{"compound": "inverse perovskite NSm3Sn", "method": "the free ion's multiplets", "effective magnetic moment of the free f ion at 300 K [Bohr magnetons]": 1.6}
{"compound": "Eu3(PO4)2 (europium(II) phosphate)", "space_group": "R-3m", "method": "the free ion's multiplets", "effective magnetic moment of the free f ion at 300 K [Bohr magnetons]": 7.9}
{"compound": "BiEuO4", "space_group": "C2/c", "method": "the free ion's multiplets", "effective magnetic moment of the free f ion at 300 K [Bohr magnetons]": 3.1}
{"compound": "U3Co2Si7", "space_group": "Cmmm", "method": "the free ion's multiplets", "effective magnetic moment of the free f ion at 300 K [Bohr magnetons]": 3.7}
{"compound": "EuOS", "space_group": "Cmce", "method": "the free ion's multiplets", "effective magnetic moment of the free f ion at 300 K [Bohr magnetons]": 3.1}
{"compound": "KEuO2", "space_group": "R-3m", "method": "the free ion's multiplets", "effective magnetic moment of the free f ion at 300 K [Bohr magnetons]": 3.1}
{"compound": "I3RbYb", "space_group": "Pnma", "method": "the free ion's multiplets", "effective magnetic moment of the free f ion at 300 K [Bohr magnetons]": 0.00}
{"compound": "As2EuMg2", "space_group": "P-3m1", "method": "the free ion's multiplets", "effective magnetic moment of the free f ion at 300 K [Bohr magnetons]": 7.9}
{"compound": "Be2Ir2U", "space_group": "I4/mmm", "method": "the free ion's multiplets", "effective magnetic moment of the free f ion at 300 K [Bohr magnetons]": 3.7}
{"compound": "Eu2O2(SO4) (europium oxysulfate)", "space_group": "C2/c", "method": "the free ion's multiplets", "effective magnetic moment of the free f ion at 300 K [Bohr magnetons]": 3.1}
{"compound": "Am2Mo3Si4", "space_group": "P21/c", "method": "the free ion's multiplets", "effective magnetic moment of the free f ion at 300 K [Bohr magnetons]": 1.1}
{"compound": "CdMg5Ni2Sm2", "space_group": "C2/m", "method": "the free ion's multiplets", "effective magnetic moment of the free f ion at 300 K [Bohr magnetons]": 1.6}
{"compound": "Br2Eu2P", "space_group": "P-3m1", "method": "the free ion's multiplets", "effective magnetic moment of the free f ion at 300 K [Bohr magnetons]": 6.0}
{"compound": "CmAu2Ge2", "space_group": "P21/m", "method": "the free ion's multiplets", "effective magnetic moment of the free f ion at 300 K [Bohr magnetons]": 7.7}
{"compound": "B2EuO6Zr", "space_group": "R-3c", "method": "the free ion's multiplets", "effective magnetic moment of the free f ion at 300 K [Bohr magnetons]": 7.9}
{"compound": "Sm3CBi", "space_group": "Cmcm", "method": "the free ion's multiplets", "effective magnetic moment of the free f ion at 300 K [Bohr magnetons]": 1.6}
{"compound": "Si2Sm7Tl6", "space_group": "Cmmm", "method": "the free ion's multiplets", "effective magnetic moment of the free f ion at 300 K [Bohr magnetons]": 1.6}